DD-RSH-CAM predicts that B(O) in fluorite CeO2 (remark: this charge state isn't settled) has a distance from the B atom to its nearest neighbour, O (charge +5) of 1.36 Å, a displacement of the B atom from the lattice site (charge +5) of 1.47 Å, a distance from the B atom to its nearest neighbour, O (charge +2) of 1.36 Å, a displacement of the B atom from the lattice site (charge +2) of 0.98 Å, a distance from the B atom to its nearest neighbour, Ce (charge -3) of 2.31 Å and a displacement of the B atom from the lattice site (charge -3) of 0.00 Å. HSE06 gives B(O) in B-Ta2O5 (space group No. 15) (occupying 8f with 2 Ta neighbours at an average 1.92 Å) (remark: this charge state isn't settled) a distance from the B atom to its nearest neighbour, O (charge +5) of 1.41 Å, a displacement of the B atom from the lattice site (charge +5) of 2.23 Å, a distance from the B atom to its nearest neighbour, O (charge +3) of 1.37 Å, a displacement of the B atom from the lattice site (charge +3) of 1.65 Å, a distance from the B atom to its nearest neighbour, O (charge -1) of 1.40 Å and a displacement of the B atom from the lattice site (charge -1) of 1.29 Å.